Simulation summary

formula & case & method & remark & result \\
\hline
($\bar{1}$11) surface of monoclinic HfO$_{2}$, hydroxylated with 2.3 terminal and 2.3 bridging OH groups per nm², after exchange of OH for Br at 3.1 per nm² & recoil ejection of HfBr from the surface, outward-normal kick to the whole HfBr group incl. shared ligands, 5 Hf-O, 1 Hf-Br and 1 Br-Hf bonds to the surface, Hf 2.05 Å below the highest atom, 1.31 nm² cell, 0 K, one trajectory, 23.82 eV recoil, departing fragment = kicked atoms plus ligands that stayed on them, minus any that broke away & r2SCAN molecular dynamics & - & restoring force acting on the outgoing fragment, t = 127.3 fs 6.89 eV/Å; restoring force acting on the outgoing fragment, t = 182.8 fs -0.84 eV/Å; restoring force acting on the outgoing fragment, t = 238.3 fs 0.47 eV/Å; restoring force acting on the outgoing fragment, t = 284.8 fs 5.69 eV/Å \\
silanol-bearing α-cristobalite SiO$_{2}$(101) (4.9 single SiOH/nm²) & one impact of a neutral 50 eV Ar atom, projectile launched perpendicular to the surface, aimed to miss hydrogen at height 0.1 Å by 0.60 Å and oxygen at depth 0.3 Å by 1.31 Å, 0 K substrate, negative depths lie above the highest host atom & r2SCAN molecular dynamics & the total energy wasn't well conserved; one trajectory, not a mean & kinetic energy (KE) of the substrate atoms at a simulation time of 0.8 fs 0.00 eV; kinetic energy (KE) of the substrate atoms at a simulation time of 5 fs 0.00 eV; kinetic energy (KE) of the substrate atoms at a simulation time of 9.2 fs 0.02 eV; kinetic energy (KE) of the substrate atoms at a simulation time of 13.4 fs 0.94 eV; kinetic energy (KE) of the substrate atoms at a simulation time of 18.4 fs 5.60 eV; kinetic energy (KE) of the substrate atoms at a simulation time of 23.6 fs 11.50 eV \\